First-principles data

ordered Ca0.5Sr0.5Hg (Fm-3m, no. 225) / PET-OMAD-S (machine-learned potential) / lowest zone-center optical phonon frequency (negative if imaginary) 49.65 cm^-1
niobium indium carbide MAX phase, biaxially strained by -0.75% in the (11-20) plane / PBEsol / mean density of states in a window of roughly ±0.2 eV centred on E_F 0.437 states/eV per atom / strain energy 2.214 meV per atom / average in-plane normal stress (+ tensile, − compressive) -2.758 GPa